{"formula": "ThOS", "sg": "P4/nmm", "case": "(100) surface, 5.9 Å film", "xc": "TPSS", "remark": "doubtful: it includes the strain energy of another functional's geometry", "surface formation energy [J m-2]": 1.2}
{"formula": "bcc Fe", "sg": "Im-3m", "case": "(001) surface, 18.5 Å film", "xc": "GGA-PBE", "net magnetic moment μ [μB/atom]": 2.4}
{"formula": "ordered Sn₀.₂₅Ge₀.₂₅Si₀.₅O₂", "sg": "No. 71", "xc": "GGA-PBEsol", "static k value": 14}
{"formula": "ordered In₀.₅Ga₀.₅AlO₃", "sg": "No. 146", "xc": "GGA-PBE", "cell length a [Å]": 5.083, "c-axis lattice parameter [Å]": 13.58}
{"formula": "ordered AgBr₀.₇₅Cl₀.₂₅", "sg": "No. 221", "case": "Pb_{Ag} (next to 4 Br and 2 Cl), 1 out of 16", "xc": "GGA-PBE", "remark": "doubtful", "substitutional energy [eV]": -0.1}
{"formula": "PbCdSe₂", "sg": "No. 166", "case": "Ag_{Pb}, 1 out of 7", "xc": "GGA-PBEsol", "remark": "doubtful", "substitutional energy [eV]": 1.2}
{"formula": "nickel (Ni)", "case": "(110) slab, t_film = 3.7 Å", "xc": "PET-OMat-S (machine-learned potential)", "surface formation energy [J m-2]": 2.4, "measured": "Ni (Fm-3m): mean surface energy 1.9 J/m²"}
{"formula": "WP2", "sg": "Cmc21", "case": "neutral P vacancy (5-fold site), 36-atom cell, P-rich", "xc": "GGA-PBE", "defect formation energy [eV]": 3.1}
{"formula": "BaSrTi2O6", "sg": "R3m", "xc": "GGA-PBEsol", "highest Gamma-point phonon wavenumber of the calculated cell [cm^-1]": 793.2}
{"formula": "(100) Ru₂GaP surface", "sg": "No. 4", "case": "t_film = 14.3 Å", "xc": "GGA-PBEsol", "work function Φ [eV]": 4.5}
{"formula": "CuAu-type In₀.₅Ga₀.₅As", "case": "In_{Ga} (q = 0), relative to the pure elements, supercell of 32 atoms", "xc": "GGA-PBE", "defect formation energy [eV]": 0.2}
{"formula": "(100) Sr₂Pt₂Cd surface", "sg": "No. 71", "case": "t_film = 6.8 Å", "xc": "GGA-PBEsol", "work function Φ [eV]": 3.3}